When the Nb-Co-Ga-Bi compound Nb2Co2GaBi (space group I-42d) is calculated with r2SCAN shifted to the HSE06 gap, the n_o(589 nm) is 7.20 and the n_c(589 nm) is 6.85. When FrCmTe2 (space group R-3m) is calculated with r2SCAN+rVV10 shifted to the HSE06 gap, the n_o(589 nm) is 3.05 and the n_c(589 nm) is 2.74. When Mn2PO4Cl (space group Pna21) is calculated with r2SCAN+U shifted to the HSE06 gap, the refractive index along the a axis at 589 nm is 1.75, the RI at 589 nm (along b) is 1.76 and the n_c(589 nm) is 1.74. We ran r2SCAN shifted to the HSE06 gap on La2BaGeN4 (space group Cmcm) and found that its refractive index along the a axis at 589 nm is 2.89, its RI at 589 nm (along b) is 2.86 and its n_c(589 nm) is 2.76.